DFT results

At the PBEsol level, Co3Ni3PdZn intermetallic (P4mm) ((110)-plane biaxial strain: -1%) shows a strain perpendicular to the (110) plane of 1.208 %. According to PBE, barium zirconium titanium oxide (Ba2ZrTiO6) (P4/mmm) ((110)-plane biaxial strain: -0.5%) has a strain perpendicular to the (110) plane of 0.319 %.